DFT results

We ran rev-vdW-DF2 on splitting of Rh(CO)3* into co-products Rh(CO)2* and CO* on the (111) face of rhodium and found that its breaking Rh-O bond distance at the TS is 3.22 Å, its imaginary frequency of the transition state (magnitude, rigid slab) is 63 cm^-1, its net Bader charge on the adsorbate in the activated complex is -0.47 e and its ΔE_ZPE‡ for the forward reaction is -0.01 eV.